First-principles data

PBEsol on HSE06 geometries predicts that the Hf-Hf pair (Hf(Al)–Hf(Al)) in theta-alumina in C2/m (charge +1, spin 1/2, on the Al site with 6 O at a mean 1.93 Å and the Al site with 6 O at a mean 1.93 Å, about Cs symmetry, nucleus: Al with 4 O at 1.74 to 1.78 Å, 3.28 Å from the atom with the most spin, mean of 2 alike) (remark: the isotropic part lacks core polarization) has a ²⁷Al isotropic hyperfine coupling constant of 7.85 MHz and a ²⁷Al anisotropic hyperfine constant b (A∥ = a + 2b) of 0.68 MHz.

r2SCAN+rVV10 gives the etch step (*O)SiCl3 + Cl2(g) → *OCl + SiCl4(g) (Cl2 breaking the last Si-O back bond; once the site has reacted with 2 HCl) on α-cristobalite SiO2(101) with 4.9 Cl per nm² (1.63 nm² cell) a ZPE correction to E_a (adsorbed state → TS) of -0.02 eV, a ZPE correction to the transition-state energy relative to the separated reactants of 0.00 eV, a vibrational zero-point correction to ΔE_ads of the unreacted molecule of 0.01 eV and a zero-point energy correction to the reaction energy from separated reactants to separated products of -0.01 eV.

HSE gives a substitutional Na impurity at the Ga site (Na(Ga)) in luzonite AlAs₄Ga₃ (ordered alloy) a spectral width of the emission at T = 300 K (e⁻ capture, initial q = -1) of 0.26 eV.

GGA-PBEsol gives Cr on Au's site at the 1/2⟨110⟩ 60° dislocation in gold in Fm3̄m (b = 1/2⟨110⟩, line direction ⟨110⟩, slip plane (111), defect spacing of 8.7 Å along the line) a bulk value of the shortest Cr bond length of 2.85 angstrom, a q_Löwdin(Cr), bulk of 0.32 e and a Hirshfeld magnetic moment of Cr in the bulk of 3.53 μ_B.

scalar-relativistic LDA predicts that the isolated neutral Re–Tl diatomic system (head-on impact, CM-frame energies, lowest electronic state obtained) (remark: not checked against measurements) has a minimum interatomic separation R_min in a collision at 300 eV of 1.028 angstrom, a minimum interatomic separation R_min in a collision at 1000 eV of 0.784 angstrom and a minimum interatomic separation R_min in a collision at 3000 eV of 0.592 angstrom.

DD-PBE0 on HSE06 geometries gives the Lu-W pair (Lu(Hf)–W(Hf)) in monoclinic hafnium oxide (charge -1, spin 1, about C1 symmetry, nucleus: W with 7 O at 1.99 to 2.19 Å, part of the defect and with the most spin) (remark: transition-metal guests' couplings missed their lab check; much of the isotropic part may be the PAW potential's error; the PAW potential made test molecules' isotropic parts too large; the orbital term is left out, and may be large; the isotropic part lacks core polarization) a ¹⁸³W isotropic hyperfine coupling constant of -197 MHz.

r2SCAN+rVV10 predicts that an isolated silver adatom on the (111) surface of aluminum subjected to 1.5% tensile biaxial strain has a nearest-neighbour distance to Al at the preferred adsorption site of 2.57 angstrom, a height above the topmost atom of the clean surface at the most stable adsorption site of 1.92 angstrom, a q_Bader at the most stable adsorption site of -0.94 e, an unsigned Hirshfeld spin moment of the adatom in its ground-state adsorption site of 0.00 μ_B and a ΔE(hcp − fcc) of 0.022 eV.

rev-vdW-DF2//r2SCAN+rVV10 gives SiHMe3 adsorbed on bare GaAs(110) (0.74 intact molecules per nm²) (remark: the same calculation in r2SCAN+rVV10 missed its lab check) an E_ads (negative for stable adsorption) of -0.56 eV.

ωB97M-V/C-PCM//B3LYP-D4 predicts that the oxidation of GeH₃-H at its Ge-H bond by NH₃-containing aqueous H₂O₂ (one-step oxidation mechanism, with 3 additional explicit waters, etchant as a preformed complex at 1 M) (remark: this method missed its lab check) has a ΔG of the reactant complex vs. separated reactants (25 °C) of 34.3 kJ/mol and a relative Gibbs energy of the post-reaction complex (25 °C, separated reactants as zero) of -328.6 kJ/mol.

r2SCAN+rVV10 predicts that the band of the bend of OH bonded to Si (mixed with the antisymmetric Si-N stretch of NH bonded to two Si; Si-O stretch of OH bonded to Si; 9 modes per cell) on β-Si3N4(0001) with 6.0 OH and 6.0 NH per nm² (1.5 nm² cell) has an assigned motion's contribution to the vibrational band of 63 %.

HSE predicts that a substitutional P impurity at the S site (P(S)) in Ge₄S₃Se in P1̄ (alloy with ordered site occupancy, 2i crystallographic site with 3 adjacent germanium atoms, 2.44 Å away on average) (remark: not checked against measurements) has a lowest stable charge state of -1 e.

LAK on r2SCAN geometries gives a Ga atom (bonded to 5 O; 3.54 Å from the defect) at interstitial H (charge -1; as a hydroxyl; nearest metals Zn at 2.3 Å, Zn at 2.4 Å, Ga at 2.6 Å, Zn at 2.8 Å and Ga at 3.1 Å) in amorphous InGaZnO_x (In/Ga/Zn molar ratio 1/2/1) (remark: such values missed their lab check; a learned potential made the glass; metals trap two of the electrons, and in HSE06 such forms are almost never as stable as charge +1) a gallium-71 quadrupolar coupling C_Q of 19.6 MHz.

r²SCAN gives Bi solute at the Σ17 (530)[001] symmetrical tilt GB in bcc Mo (most compressed Mo substitutional site, solute coverage 1/0.87 nm⁻²) (remark: this method missed its lab check) a segregation energy relative to a substitutional site in bulk Mo (negative = favorable segregation) of -0.34 eV.

r2SCAN+rVV10 gives a shorted capacitor of polar (Pca21) Hf0.5Zr0.5O2 (001) on Ti-ended TiN(111) and under Ir(111) (8 cation planes thick, ordered alloy, rock-salt TiN and fcc Ir strained to fit the film, abrupt single-domain model, polarization counted from cubic fluorite, polarized away from the top interface) (remark: not checked against measurements; the top electrode is strained by up to 6.9%; the film became distorted at an interface) a zero-field OOP polarization of the mid-film geometry (ref. cubic fluorite) of 35.7 μC/cm2, a D-field in the middle of the film of 31.5 μC/cm2 and an out-of-plane lattice strain in the center of the film relative to bulk under the same in-plane strain of 0.6 %.

HSE06 on r2SCAN+rVV10 geometries predicts that (Sr, Hf)-codoped w-AlN with Sr on 12.5% and Hf on 12.5% of cation sites (no applied stress, one quasirandom Al₃₆Sr₆Hf₆N₄₈ supercell, lowest-energy route found for polarity inversion of 48 f.u., path unconstrained) has a calculated E_gap (at the transition state) of 2.81 eV.

binary-encounter-Bethe (BEB) theory on G0W0 levels//ωB97X-D3(BJ) gives gaseous VCpF (name: (cyclopentadienyl)fluorovanadium) (remark: not checked against measurements) a total ionization cross section at an incident electron energy of 50 eV of 15.4 Å², a total ionization cross section at an incident electron energy of 70 eV of 16.6 Å², a total ionization cross section at an incident electron energy of 100 eV of 16.5 Å², a total ionization cross section at an incident electron energy of 200 eV of 13.6 Å², a total ionization cross section at an incident electron energy of 500 eV of 8.25 Å² and a total ionization cross section at an incident electron energy of 1000 eV of 5.08 Å².

HSE06-D3(BJ)//r2SCAN+rVV10 with a ωB97M-V cluster correction predicts that the reaction Ga(CH3)2* + H* → GaCH3* + CH4(g) (elimination from an adsorbed fragment; the group's CH3 leaves with the other site's H, and its Ga atom bonds to that site) at the two atoms of one dimer (Si-Ga(CH3)2 and Si-H) on otherwise hydrogen-covered, 2×1-reconstructed (001) surface of silicon (in-plane supercell area of 2.36 nm²) (remark: not checked against measurements) has a reaction energy ΔE with the products at infinite separation of 1.11 eV, a surface reaction energy before desorption of the gaseous product of 0.93 eV and a ΔE for desorption of the volatile product of 0.17 eV.

r²SCAN predicts that trimolybdenum silicide in Pm3̄n (Cr₃Si-type crystal, [010] shear loading on (001), cell otherwise free to relax) (remark: not checked against measurements; approximate; only a few wavevectors were tested) has a true stress at the onset of the first instability (soft phonon mode) of 23.1 GPa and an engineering shear strain at the onset of instability of 28.5 %.

r2SCAN with HSE06 band edges predicts that Ir on Al's site in Ga7AlAs8 in F-43m (an ordered alloy) (remark: spin-orbit coupling matters here, and is left out; less sure for a partly filled d or f shell; a charge may not be stable) has a (−/2−) defect level above the top of the valence band of 1.48 eV and a (−/2−) defect level below the bottom of the conduction band of 0.00 eV.

BEEF-vdW on rev-vdW-DF2 geometries gives an ordered monolayer of the phosphonic acid C6H2F5O3P (R-PO(OH)2 → RPO3H* + H*, R = pentafluorophenyl, H* on a surface anion) on adsorbate-free GaN(101̄0) (remark: this kind of calculation missed its lab check; at one density or more, protons moved, so the layer isn't quite the equation's product) an optimal packing density among 2.43, 3.04 and 4.06 (lowest energy per molecule) of 3.04 molecules/nm².

G0W0@ωB97X-D3(BJ)//ωB97X-D3(BJ) gives gaseous n-C5H12 (name: pentane) a binding energy of occupied level 7 counted down from the HOMO, degenerate levels counted once of 14.1 eV, a binding energy of occupied level 8 counted down from the HOMO, degenerate levels counted once of 14.1 eV, a binding energy of occupied level 9 counted down from the HOMO, degenerate levels counted once of 15.2 eV, a binding energy of occupied level 10 counted down from the HOMO, degenerate levels counted once of 16.3 eV, a binding energy of occupied level 11 counted down from the HOMO, degenerate levels counted once of 19.3 eV and a binding energy of occupied level 12 counted down from the HOMO, degenerate levels counted once of 20.0 eV.

r2SCAN-D4//ωB97X-D3(BJ) gives the product complex of the gas-phase protolysis TaH2(CH3O)Cp2 + CH3OH → TaH(CH3O)2Cp2 + H2 (in the singlet electronic state) (remark: not checked against measurements) an enthalpy change from the free reactants at 298 K of -64.5 kJ/mol.

r2SCAN+rVV10 gives 4-atom Ni cluster on the Pt(111) surface (best structure from the search, no reaction with the substrate) (remark: this method missed its lab check; the program warned about an electronic state) a −E_form per atom of the adsorbed cluster, relative to isolated adatoms (positive = stable) of 0.14 eV, an E_detach (one atom to an isolated adatom) of 0.06 eV, an energy per atom relative to the bulk metal of 0.53 eV, an energy released per atom on forming the adsorbed cluster from free gas-phase atoms (positive if exothermic) of 4.32 eV and a binding energy relative to separate adsorbed clusters of 2 and 2 atoms (positive if bound) of 0.62 eV.

r²SCAN gives Al substituting for Ni at the coincidence interface of NiAl(110) with Si-terminated 3C-SiC(111) (one antisite atom per 1.16 nm², matched at 10:14 surface cells, rotated by 10.9°, SiC strained by 1.4% and -0.6%) (remark: not checked against measurements; an idealized interface, with no sites tried inside the SiC; includes a transfer of charge that parted faces wouldn't have) a free-surface segregation energy from a substitutional site in bulk NiAl (negative if bound) (antisite atom on the SiC fracture surface) of -1.71 eV.

HISS predicts that a Si₂Ge-back-bonded Ge dangling bond near the interface of SiO₂ with strain-free Si₀.₅Ge₀.₅(001) (in the Si₀.₅Ge₀.₅, 0.6 Å away from interface 2) (remark: one site in one model; the same calculation in HSE06 failed its lab check on Si and SiC) has a defect transition level (0/-1) above E_V of Si₀.₅Ge₀.₅ of 0.79 eV.

r²SCAN predicts that an isolated La atom dissolved in a-SiOₓ of composition x = 1.75 (total charge +2, E_F halfway between the band edges, sample mean over cells with the metal at each cell's lowest-energy site) (remark: not checked against measurements; the glass is a bond-switching model) has a dissolution energy relative to bulk La of 0.69 eV and an E_sol (ref. free La atom) of -3.24 eV.

RPBE on rescaled r2SCAN geometries gives C trapped at a vacancy of Mo in molybdenum mononitride in Pnma (C-N coordination number 1, off-lattice host N, incl. vacancy formation, μ_C from diamond, μ_Mo from the pure element) (remark: not checked against measurements; the defect's cell may have distorted, which slightly raises its energy) a dissolution energy neglecting zero-point vibrations of 3.15 eV.

r2SCAN on r2SCAN+rVV10 geometries gives an O atom (in CO; bonded to C) of reacted COS (split into CO (on Co) and S (on Co)) on clean (0001) surface of cobalt (1.19 nm⁻² coverage) (remark: other products may be lower) a ground-state QTAIM charge of O of -1.07 e, a final-state Bader charge of O, including the core-hole charge of -0.71 e, a spin magnetic moment localised on the oxygen site in the ground state (GS) of -0.11 μ_B, a local spin magnetic moment on O in the core-hole state of -0.04 μ_B and a Bader electron gain ΔN of the adsorbate in response to core ionization (overestimates the transferred charge) of 0.93.

rev-vdW-DF2 gives a single Fe adatom on bare CoSi2(111), ending in a Si-Co-Si trilayer (remark: the same calculation in r2SCAN+rVV10 missed its lab check on barriers) a surface migration energy by the hopping mechanism, easiest direction of 1.731 eV.

GGA-PBEsol gives P21/c Hf₀.₅Zr₀.₅O₂ (ε_xx = ε_yy = +2% referred to the polar phase's (011) plane, this phase's own lowest-energy orientation, one SQS realization, Hf₁₆Zr₁₆O₆₄) (remark: not checked against measurements) an energy relative to the polar o-phase (Pca2_1) film of 17.0 meV per formula unit.

r²SCAN gives Mn interstitial migration in ruthenium monosilicide in Pm3̄m (remark: not checked against measurements) a barrier to long-range 3D migration of 0.44 eV, a solution energy at the highest saddle point, relative to bulk Mn of 6.80 eV, an energy of the true interstitial relative to the lowest-energy configuration, in which it occupies a host site of 0.03 eV and a direct interstitial hopping barrier (no intermediate substitutional configuration) of 0.41 eV.

rev-vdW-DF2 gives the reaction Ru(CO)2* → Ru(CO)* + CO* on Al/Ru-terminated RuAl(110) (remark: this method puts whole depositions too far uphill) a reaction energy with each species adsorbed separately of 0.37 eV.